First-principles data

Crystal, Space group, Functional, Remark, Formation enthalpy [eV per atom]
ZrMgO3, R-3c, LDA, doubtful: it includes the strain energy of another functional's geometry, -3.4
W2TaGe6, C222, r2SCAN, -, 0.1
In2PdMg6, P-62m, HSE06, doubtful: it includes the strain energy of another functional's geometry, -0.3
LuC8, P6/mmm, MACE-MPA-0 (machine-learned potential), -, -0.1
LiGeNO, R3m, PBEsol, -, -1.2
TiAs2O6F2, P-3, SCAN+rVV10, -, -2.1
CdHe2HfF6, Fm-3m, LDA, -, -2.7
BiScO3, C2/m, SevenNet-0+D3(BJ) (machine-learned potential), -, -2.5
MgZnS2, P-4m2, PET-MAD-S 1.6 (machine-learned potential), -, -1.3
TaBiO4, I41/a, r2SCAN+rVV10, -, -2.4
MgLiCuZn, F-43m, PET-MAD-S 1.6 (machine-learned potential), -, -0.1
Pd2SrBaSi2Ge4, Amm2, WC, -, -0.6